DFT results

Crystal, Symmetry, System, Theory, Remark, Result
monoclinic ZrO2, P21/c, Al on Zr's site next to Ca on Zr's site, HSE06, the host may rearrange around Al_Zr–Ca_Zr(+1); a lower state of Al_Zr–Ca_Zr(+1) may be missing; the host may rearrange around Al_Zr(+1); the host may rearrange around Ca_Zr(0), "pair binding energy (Fermi level at the host's own trapped hole's level, energy released on pairing) 1.32 eV"
monoclinic HfZrO4, Pc, "(W(Hf) + Mg(Hf)) complex, atomically ordered alloy", r2SCAN, -, "pair binding energy (Mg(Hf)[-] + W(Hf)[2+] ⇌ (Mg(Hf)-W(Hf))[+], energy released on pairing) 0.57 eV; pair binding energy (Mg(Hf)[2-] + W(Hf)[2+] ⇌ (Mg(Hf)-W(Hf))[0], energy released on pairing) 0.84 eV; pair binding energy (Mg(Hf)[2-] + W(Hf)[+] ⇌ (Mg(Hf)-W(Hf))[-], energy released on pairing) 0.47 eV; pair binding energy (Mg(Hf)[2-] + W(Hf)[0] ⇌ (Mg(Hf)-W(Hf))[2-], energy released on pairing) 0.06 eV; pair binding energy (Mg(Hf)[2-] + W(Hf)[-] ⇌ (Mg(Hf)-W(Hf))[3-], energy released on pairing) -0.14 eV"
monoclinic HfO2, P21/c, La on Hf's site next to La on Hf's site, PBE0, the host may rearrange around La_Hf–La_Hf(0), "pair binding energy (La(Hf)[0] + La(Hf)[0] ⇌ (La(Hf)-La(Hf))[0], energy released on pairing) 0.84 eV"
α-quartz SiO2, -, (N(O) + C(O)) complex, HSE06, -, "pair binding energy (Fermi energy at mid-gap, energy released on pairing) 2.51 eV; pair binding energy (neutral pair from neutral constituents, energy released on pairing) 2.66 eV"
diamond cubic Si, Fd-3m, N on Si's site next to S on Si's site, HSE06, -, "pair binding energy (Fermi energy at the valence band edge, energy released on pairing) 1.72 eV; pair binding energy (Fermi energy at mid-gap, energy released on pairing) 2.73 eV; pair binding energy (Fermi energy at the conduction band edge, energy released on pairing) 2.36 eV; pair binding energy (neutral pair from neutral constituents, energy released on pairing) 2.58 eV"
C, Fd-3m, interstitial C next to interstitial H, r2SCAN, -, "pair binding energy (C(i)[0] + H(i)[+] ⇌ (C(i)-H(i))[+], energy released on pairing) 3.32 eV; pair binding energy (C(i)[0] + H(i)[0] ⇌ (C(i)-H(i))[0], energy released on pairing) 3.70 eV; pair binding energy (C(i)[0] + H(i)[-] ⇌ (C(i)-H(i))[-], energy released on pairing) 3.37 eV"
α-Al2O3, R-3c, C on Al's site next to C on O's site, r2SCAN, the host may rearrange around C_Al–C_O(+4); a level of C_Al–C_O may be missing, "pair binding energy (C(Al)[+] + C(O)[3+] ⇌ (C(Al)-C(O))[4+], energy released on pairing) 3.03 eV"
β-Ga2O3, C2/m, Be on Ga's site next to Ti on Ga's site, PBE0, -, "pair binding energy (Be(Ga)[0] + Ti(Ga)[+] ⇌ (Be(Ga)-Ti(Ga))[+], energy released on pairing) 0.09 eV; pair binding energy (Be(Ga)[-] + Ti(Ga)[+] ⇌ (Be(Ga)-Ti(Ga))[0], energy released on pairing) 0.62 eV; pair binding energy (Be(Ga)[-] + Ti(Ga)[0] ⇌ (Be(Ga)-Ti(Ga))[-], energy released on pairing) 0.08 eV"